* triclinic AlGa7P4As4 (P-1, #2): HISS+SOC (remark: doubtful: it includes the strain energy of another functional's geometry) energy of mixing from Al2PAs and Ga2PAs in the C2/m structure 7.449 meV/atom